Calculated properties

Q: What does r²SCAN+rVV10 give for the reaction Hf-O + H2S → Hf-SH + H-O of one molecule with one Hf-O bond in HfSiO$_{4}$ (amorphous) (at one 2 Å bond picked for a low transition state, with the attacked Hf bonded to 6 O, and the leaving O to 1 Si and 1 Hf at an angle of 164° to the bond) (remark: barely checked against measurements; a learned potential made the glass; other bonds change too; probably about 0.2 eV too low, to judge by coupled cluster on molecules; the search is unsure in glasses with a metal; the attacked bond doesn't fully break; a higher saddle may lie on the way)?
A: The transition-state energy (relative to the free gas and the empty glass) is -0.35 eV and the activation barrier (from the molecule's lowest state beside the bond) is 0.72 eV.

Task: estimate the r2SCAN result for oxygen vacancy with incorporated fluorine near the interface between amorphous La$_{2}$O$_{3}$ and the amorphous SiO$_{2}$ beneath it (0.5 Å into the amorphous La2O3 from interface 1) (remark: one site in one model; includes a wider rearrangement of the stack; not checked against measurements).
Answer: binding energy (positive if bound) relative to interstitial F 4.8 Å into the amorphous SiO2 (Fermi level at the CBM of amorphous La2O3) 1.17 eV

Q: What does optB88-vdW on rev-vdW-DF2 geometries give for an ordered monolayer of the phosphonic acid C7H9O3P (R-PO(OH)2 → RPO3H* + H*, R = benzyl, H* on a surface anion) on bare α-Al2O3(0001) (2.56 molecules per nm², 1 per cell) (remark: this kind of calculation missed its lab check; such changes were mostly too negative; protons moved, so the layer isn't quite the equation's product; includes a rearrangement of the surface)?
A: The change in work function on coating (the step in the vacuum level, with no band bending) is -0.18 eV.

Task: estimate the rev-vdW-DF2 result for an ordered monolayer of the phosphonic acid C8H19O3P (R-PO(OH)2 → RPO3H* + ½ H2, R = octyl) on unmodified rhenium (0001) (remark: not checked against measurements; a small difference, which magnifies errors).
Answer: reaction energy per added molecule (on going from 3.81 to 4.36 per nm², negative if favourable) -3.2 eV and reaction energy per added molecule (on going from 4.36 to 5.08 per nm², negative if favourable) -3.0 eV